Calculated properties

At the HSE06 on r²SCAN geometries level, a Ga atom (neighbours O at 1.88, 1.93, 2.04 and 2.19 Å; H at 1.71 Å; nearest metal Ga at 2.67 Å; 1.71 Å from the defect) at an O vacancy holding one H (charge 0; as H on metal; the missing O was bonded to 2 Ga and 1 Zn; nearest metals Ga at 1.8 Å, Zn at 2.0 Å, Ga at 2.2 Å, Ga at 2.6 Å and Ga at 2.8 Å) in amorphous Ga-Zn-O with Ga:Zn = 5:1 (remark: not checked against measurements; a learned potential made the glass; it may ionize in a larger cell; this method's Ga and In couplings were 30 to 70% too small in two measured radicals; the isotropic part lacks core polarization; this form is never the stable one in HSE06) shows an A_iso(⁶⁹Ga) of 427 MHz, a ⁶⁹Ga hyperfine tensor principal component with the smallest absolute value of 403 MHz, an intermediate-magnitude principal component of the gallium-69 hyperfine interaction of 404 MHz and a ⁶⁹Ga HFC tensor principal value of greatest magnitude of 474 MHz.

At the HSE06 on r²SCAN geometries level, a Ga atom (neighbours O at 1.93, 1.94, 1.95 and 2.09 Å; nearest metal Ga at 2.97 Å; 1.82 Å from the defect) with the most spin in its sphere at an O vacancy holding one H (charge 0; as H on metal; the missing O was bonded to 3 Ga; nearest metals Ga at 1.6 Å, Ga at 1.8 Å, Ga at 2.3 Å, Ga at 3.3 Å and Ga at 3.7 Å) in amorphous Ga₂O₃ (remark: not checked against measurements; a learned potential made the glass; this method's Ga and In couplings were 30 to 70% too small in two measured radicals; the isotropic part lacks core polarization; this form is never the stable one in HSE06) shows an A_iso(⁶⁹Ga) of 2983 MHz, a ⁶⁹Ga hyperfine tensor principal component with the smallest absolute value of 2920 MHz, an intermediate-magnitude principal component of the gallium-69 hyperfine interaction of 2922 MHz and a ⁶⁹Ga HFC tensor principal value of greatest magnitude of 3106 MHz.

According to HSE06 on r²SCAN geometries, a Ga atom (neighbours O at 1.83, 1.84 and 1.90 Å; H at 1.65 Å; nearest metal Ga at 3.04 Å; 1.65 Å from the defect) at an O vacancy holding one H (charge 0; as H on metal; the missing O was bonded to 1 Ga and 3 Zn; nearest metals Zn at 1.7 Å, Zn at 2.0 Å, Zn at 2.1 Å, Ga at 2.2 Å and Zn at 3.3 Å) in amorphous Ga-Zn-O with Ga:Zn = 1:2 (remark: not checked against measurements; a learned potential made the glass; this method's Ga and In couplings were 30 to 70% too small in two measured radicals; the isotropic part lacks core polarization; this form is never the stable one in HSE06) has an A_iso(⁶⁹Ga) of 586 MHz, a ⁶⁹Ga hyperfine tensor principal component with the smallest absolute value of 556 MHz, an intermediate-magnitude principal component of the gallium-69 hyperfine interaction of 556 MHz and a ⁶⁹Ga HFC tensor principal value of greatest magnitude of 648 MHz.

At the r²SCAN level, a Ga atom (neighbours O at 1.85, 1.86, 1.87 and 1.87 Å; nearest metal In at 3.03 Å; 4.89 Å from the defect) at an O vacancy holding one H (charge 0; as H on metal; the missing O was bonded to 2 In and 1 Ga; nearest metals Ga at 1.8 Å, In at 2.4 Å, In at 2.5 Å, Ga at 3.1 Å and Zn at 3.2 Å) in amorphous In-Ga-Zn oxide (In:Ga:Zn = 3:1:2) (remark: not checked against measurements; a learned potential made the glass; it may ionize in a larger cell; this method's Ga and In couplings were 30 to 70% too small in two measured radicals; the isotropic part lacks core polarization; this form is never the stable one in HSE06) shows an A_iso(⁶⁹Ga) of 113 MHz, a ⁶⁹Ga hyperfine tensor principal component with the smallest absolute value of 109 MHz, an intermediate-magnitude principal component of the gallium-69 hyperfine interaction of 110 MHz and a ⁶⁹Ga HFC tensor principal value of greatest magnitude of 120 MHz.